Calculated properties

When NaMgNbO₄ (P3) is calculated with r2SCAN (remark: with a line 96% as strong at 223 cm⁻¹), the strongest Raman line between 120 and 400 cm⁻¹ is 204 cm⁻¹. We ran r2SCAN+rVV10 on Sb₃AsO₆ (P1̄) (window: 120 400) and found that its strongest Raman line between 120 and 400 cm⁻¹ is 361 cm⁻¹, its scattering efficiency of the strongest Raman line between 120 and 400 cm⁻¹ is 690.1 10⁻⁹ per cm and steradian, its scattering efficiency of all the Raman lines between 120 and 400 cm⁻¹, longitudinal ones aside is 1369.9 10⁻⁹ per cm and steradian, its share of the strongest Raman line between 120 and 400 cm⁻¹ in the spectrum's area is 27 % and its highest vibration at Γ, without the longitudinal shift is 807 cm⁻¹.